Computed values

compound  symmetry  theory  remark  mean electron effective mass [electron masses]
Ba3SrAg4S6  Cm  DFT (PBEsol)  -  0.24
Rh2Bi2SeS  P21  TASK  doubtful  0.43